With r2SCAN+rVV10, we obtain for the hexagonal MoP(10-10)/hexagonal GaN(10-10) interface a minimum interfacial distance of 1.80 angstrom and an interface dipole of 1.78 eV.
With r2SCAN meta-GGA, we obtain for C in place of Si at the interface of CoSi2(111) on Si(111), type B (1.95×10¹⁴ per cm²) (remark: another sort of site lies lower; a nearly equal site gives another shift; a lone dopant may differ; an idealized interface; this method failed its lab check) a dopant-induced shift of the electron Schottky barrier of -0.07 eV.
Calculations on a VZn3 contact on AlN(0001) with r2SCAN meta-GGA yield an interface energy of 1.56 J/m^2.
Calculations on Fm-3m Ni(100) on P-4m2 Si3Ge(110) [diamond structure (100)] with r2SCAN+rVV10 with HSE06 band edges (remark: this method failed a lab check: a barrier's change between two metals on one substrate) yield an electron barrier height of 0.50 eV and a hole barrier height of 0.33 eV.
With r2SCAN with HSE06 band edges, we obtain for LaZn on InAlAs2(001) (remark: this method failed its lab check) an electron barrier height of 0.18 eV and a hole barrier height of 1.18 eV.
With r2SCAN+rVV10, we obtain for the hexagonal V2GaC(0001)/tetragonal RbAgO(101) interface a minimum interfacial distance of 1.96 angstrom and an interface dipole of 3.44 eV.
Calculations on Cr in Al at 850 K with r2SCAN meta-GGA yield a grain boundary segregation free energy of -0.016 eV, an E_seg at the most stable site of -0.170 eV and a volume change per dissolved impurity atom of -3.418 Å3.
With r2SCAN+rVV10, we obtain for the cubic ZrO2(111) (distorted by relaxation)/hexagonal WN(0001) interface (remark: it rests on a soft mode; this method missed its lab check) a static dielectric constant ε_⊥ of the film perpendicular to its plane of 36.0.
With r2SCAN+rVV10 with HSE06 band edges, we obtain for the trigonal Ho2O2Se(01-11)/orthorhombic MgTe2O5(010) heterojunction (remark: 4f levels left out) a VBO (Ho2O2Se relative to MgTe2O5) of 1.21 eV and a CBO (Ho2O2Se relative to MgTe2O5) of 0.90 eV.
With r2SCAN+rVV10, we obtain for Cmcm TaB(001) on Cmce BaB2Se6(001) (remark: this method failed a lab check: work of separation) a work of separation of 1.99 J/m^2.
Calculations on a Hf2Si contact on ZnO(0001) with r2SCAN meta-GGA yield an interface energy of -3.02 J/m^2.
Calculations on a Ni2Si contact on ZnTe(110) with r2SCAN with HSE06 band edges (remark: this method failed a lab check: a barrier's change between two contacts on one III–V crystal; this method failed a lab check: a barrier's change between two nitrides or other such compounds on Si or Ge) yield an electron barrier height of 1.05 eV and a hole barrier height of 0.91 eV.
With r2SCAN+rVV10, we obtain for the cubic GdSb(100)/hexagonal C(0001) interface a work of separation of 0.33 J/m^2, a minimum interfacial distance of 3.69 angstrom and a ΔΦ (GdSb relative to C) of -0.23 eV.
Calculations on the ZrO2/largely disordered CrHf interface, with 4.5 interfacial O atoms per nm² with r2SCAN meta-GGA (remark: a learned potential made the glass; this method failed its lab check) yield an effective metal work function of 3.532 eV.
Calculations on the Cr(110)/Ti-ended CaTiO3(010) interface with r2SCAN+rVV10 yield a metal–substrate distance of 1.23 angstrom.
With r2SCAN+rVV10 with HSE06 band edges, we obtain for a tetragonal Hf3Ge(100) contact to tetragonal HfO2(100) (remark: this method failed a lab check: a barrier's change between two metals on one substrate) an electron barrier height of 1.22 eV and a hole barrier height of 5.09 eV.
With HSE06 + SOC, we obtain for the interface of GaAs with GaPSb (12.5% Sb) grown on GaAs(001) a CBO (GaP0.875Sb0.125 relative to GaAs) of 0.139 eV, a VBO (GaAs relative to GaP0.875Sb0.125) of 0.059 eV, a theoretical band gap E_g of GaAs of 1.304 eV and a theoretical band gap E_g of GaP0.875Sb0.125 of 1.502 eV.
With r2SCAN+rVV10 with HSE06 band edges, we obtain for the triclinic In4Sn3O12(100)/cubic ZnS(110) heterojunction a VBO (In4Sn3O12 relative to ZnS) of -1.78 eV and a CBO (In4Sn3O12 relative to ZnS) of -2.41 eV.
With r2SCAN with HSE06 band edges, we obtain for a Rh2Ge contact on ZnO(0001) (remark: this method failed its lab check) an electron barrier height of 0.41 eV and a hole barrier height of 2.09 eV.
With r2SCAN meta-GGA, we obtain for Ta3Ni on amorphous ZrO2 (remark: a learned potential made the glass) a vacuum work function of the electrode cleaved from the insulator of 4.071 eV and an unrelaxed work of adhesion of 3.689 J/m^2.
Calculations on a cubic CoSi2(110) contact to orthorhombic SnWO4(010) with r2SCAN+rVV10 with HSE06 band edges (remark: this method failed a lab check: a barrier's change between two metals on one substrate) yield an electron barrier height of 0.22 eV and a hole barrier height of 1.56 eV.
Calculations on the 2D heterostructure PtSeTe/Mo0.25W0.75Se2 with r2SCAN+rVV10 with HSE06 band edges (remark: this method failed a lab check: barrier for holes) yield a VBO (Mo0.25W0.75Se2 relative to PtSeTe) of -0.457 eV.
Calculations on the orthorhombic Ag2SO4(011)/cubic ZrOS(110) interface with r2SCAN+rVV10 yield a work of separation of 1.26 J/m^2, a minimum interfacial distance of 2.19 angstrom and an interface dipole of -0.82 eV.
With r2SCAN+rVV10 with HSE06 band edges, we obtain for Sb(0001) on SiO2(100) (rutile structure) an electron barrier height of 2.26 eV.
With r2SCAN+rVV10, we obtain for the TiO2(100) (P42/mnm)/rhombohedral Sr2NBr(10-11) interface a work of separation of 0.70 J/m^2, a minimum interfacial distance of 2.60 angstrom and an interface dipole of 1.93 eV.
Calculations on the interface of In0.625Al0.375As0.75P0.25 with InAsP (93.75% P) grown on In0.4375Al0.5625As(001) with HSE06 + SOC yield a CBO (InAs0.0625P0.9375 relative to In0.625Al0.375As0.75P0.25) of -0.200 eV, a VBO (In0.625Al0.375As0.75P0.25 relative to InAs0.0625P0.9375) of 0.128 eV, a theoretical band gap E_g of In0.625Al0.375As0.75P0.25 of 1.389 eV and a theoretical band gap E_g of InAs0.0625P0.9375 of 1.317 eV.
Calculations on the interface of β-Al1.25In0.25Ga0.5O3 with β-(Al0.375Ga0.625)2O3 grown on β-Ga2O3(−201) with a dielectric-dependent hybrid + SOC (remark: this method failed a lab check: barrier for holes) yield a VBO (β-Al1.25In0.25Ga0.5O3 relative to β-(Al0.375Ga0.625)2O3) of -0.022 eV.
Calculations on the cubic Au(100)/tetragonal BaWO4(001) interface with r2SCAN+rVV10 yield a minimum interfacial distance of 2.58 angstrom and an interface dipole of 0.85 eV.
Calculations on a cubic NbN(100) contact to cubic BeS(100) with r2SCAN+rVV10 with HSE06 band edges (remark: this method failed a lab check: a barrier's change between two metals on one substrate) yield an electron barrier height of 1.60 eV and a hole barrier height of 2.48 eV.
Calculations on amorphous Y2Zr2O7 on Si3Ge with dielectric-dependent PBE0 (remark: a learned potential made the glass; this method failed its lab check) yield a theoretical band-gap energy of the gate insulator of 5.727 eV.
Calculations on the K(110)/Sr-ended SrZrO3(101) interface with r2SCAN+rVV10 with HSE06 band edges yield an electron barrier height of 1.24 eV.
Calculations on the trigonal SrGeTeO6(11-22)/rhombohedral GeSb2Te4(0001) interface with r2SCAN+rVV10 yield a work of separation of 0.33 J/m^2, a minimum interfacial distance of 1.99 angstrom and an interface dipole of 0.78 eV.